DFT results

Compound; Symmetry; Method; Result
ScPt2Ag; P4/mmm; r2SCAN meta-GGA; "C13 139.3 GPa; C33 269.6 GPa; C44 86.03 GPa; VRH Poisson's ratio 0.314; polycrystalline longitudinal sound velocity 4.469 km/s; transverse acoustic velocity vT in polycrystalline form 2.325 km/s"
MnCo2Pd8; C2/m; r2SCAN meta-GGA; "near-Fermi-level density of states (DOS, window half-width ≈ 0.4 eV) 0.721 states/eV per atom; spin polarisation near the Fermi level -44.38 %; maximum spin magnetic moment on a single atom 4.106 μ_B"